Relaxed structures from a DFT study of the gas-phase ligand exchange TiHF3 + SiH4 → TiH2F2 + SiH3F

They can include metastable forms and fragments. Learned potentials proposed many of the starting structures.

The products' complex (3 F, 5 H, 1 Si and 1 Ti atoms, singlet), relaxed in ωB97X-D3(BJ):
10
pbc="F F F"
Ti 1.156 -1.01 0.371
F 0.468 0.77 -0.661
F 2.332 -0.118 1.341
F 1.523 -1.851 -1.138
H 0.661 -2.226 1.382
Si -1.127 1.215 -0.526
H -1.952 0.123 -1.07
H -0.471 -0.863 0.794
H -1.395 1.537 0.886
H -1.195 2.421 -1.379
